Formula & Space group & Functional & Remark & Total-energy difference E − E_Pmna [meV/atom] \\
\hline
Sr₂HfZrO₆ & Fm3̄m & optB88-vdW & doubtful: it includes the strain energy of another functional's geometry & 39.27 \\